Calculated properties

cubic Ir(111) on SiO$_2$(100) (I$\bar{4}$2d) was studied in r2SCAN+rVV10, where its interface dipole (ID) equals -0.12 eV.

Within r2SCAN with HSE06 band edges, Co incorporated on the Sr sublattice (CoSr) in Sr$_2$(CN$_2$)Cl$_2$ (C2/m) (remark: further charges may be stable) is found to have a (-2/-3) CTL above the VBM of 5.34 eV and a (-2/-3) CTL below the CBM of 0.12 eV.

The 197Au Mössbauer spectrum of HgAu$_2$Cl$_8$ (C2/c) was studied in r2SCAN+rVV10, where its gold quadrupole splitting Δ equals -0.38 mm/s, its electric field gradient V$_{zz}$ at Au equals -3.22 ×10²¹ V/m² and its Au-site field-gradient asymmetry parameter equals 0.90.

Within r2SCAN shifted to the HSE06 gap, CrGeOS (P1) is found to have a refractive index at 589 nm for light polarized at 39° to b of 2.34, a principal refractive index at 589 nm (19° from a) of 2.61 and a refractive index approximately perpendicular to (001) at a wavelength of 589 nm of 2.93.

NiAs-type RhTe(10$\bar{1}$1) on orthorhombic La$_3$TaO$_7$(110) was studied in r2SCAN+rVV10 (remark: this method failed a lab check: work of separation), where its work of separation per unit area equals 0.56 J/m².

AlGaN$_2$(000$\bar{1}$) with an Y$_3$Si$_5$ overlayer was studied in r2SCAN with HSE06 band edges (remark: this method failed its lab check), where its barrier height Φ$_{Bn}$ equals 1.00 eV.

CoPd$_2$Pt$_6$ (P$\bar{6}$m2) was studied in r2SCAN+SOC, where its magnetocrystalline anisotropy K equals 4.01 MJ/m³ and its E$_{MAE}$ equals 3.4 meV per magnetic atom.

S on a lattice site (SP) in black P was studied in HSE06 hybrid DFT, where its (+1/0) CTL below the CBM equals 0.49 eV and its (0/-1) CTL below the CBM equals 0.14 eV.